Simulation summary

Within RPBE on r²SCAN geometries, dissolved Si in TiN in Fm-3m (rich limits set by the pure elements or spontaneous vacancies, ignoring other compounds) (remark: the same calculation in r2SCAN missed its lab check) is found to have an equilibrium activation energy of diffusion by Ti vacancies, from its most stable site (Ti-rich) of 4.76 eV, an equilibrium activation energy of diffusion by N vacancies, from its most stable site (Ti-rich) of 3.63 eV, an equilibrium activation energy of diffusion by Ti vacancies, from its most stable site (N-rich) of 2.99 eV and an equilibrium activation energy of diffusion by N vacancies, from its most stable site (N-rich) of 8.93 eV.
Within RPBE on r²SCAN geometries, solute W atoms in Ti$_{5}$Si$_{3}$ in P6$_{3}$/mcm, no. 193 (rich limits set by the pure elements or spontaneous vacancies, ignoring other compounds) (remark: the same calculation in r2SCAN missed its lab check) is found to have an equilibrium activation energy of diffusion by Ti vacancies, from its most stable site (Ti-rich) of 5.53 eV and an equilibrium activation energy of diffusion by Ti vacancies, from its most stable site (Si-rich) of 4.33 eV.
Solute Sn atoms in Ti$_{2}$N in P4$_{2}$/mnm, no. 136 (rich limits set by the pure elements or spontaneous vacancies, ignoring other compounds) was studied in RPBE on r²SCAN geometries (remark: the same calculation in r2SCAN missed its lab check; this route is in doubt), where its equilibrium activation energy of diffusion by Ti vacancies, from its most stable site (Ti-rich) equals 4.38 eV and its equilibrium activation energy of diffusion by Ti vacancies, from its most stable site (N-rich) equals 2.60 eV.